First-principles data

Hg$_{3}$As$_{2}$BrCl in P1 / rVV10 / K$_{0}$ 23 GPa
2H-tantalum(IV) selenide in P6$_{3}$/mmc, under uniaxial strain of -0.8% in the [1$\bar{1}$00] direction / r2SCAN+D3(BJ) / average transverse strain 0.174 %